Calculated properties

[hybrid DFT (HSE06)] tetragonal InSi5 in P4/mmm, #123: density of states within about 0.2 eV of the Fermi level = 0.376 states/eV per atom
[DFT (LDA)] trigonal SrCaLi2Sn2 in P-3m1, #164: density of states within about 0.2 eV of the Fermi level = 0.552 states/eV per atom
[rev-vdW-DF2] trigonal HfSnSe2Te2 in P-3m1, #164, -3.6% strain along the [0001] axis, no transverse cell relaxation: density of states within about 0.2 eV of the Fermi level = 0.188 states/eV per atom, energy relative to the unstrained cell = 4.731 meV/atom, uniaxial stress, positive in tension = -1.493 GPa
[TM] tetragonal Ti2NbWN2 in P4mm, #99: density of states within about 0.2 eV of the Fermi level = 0.895 states/eV per atom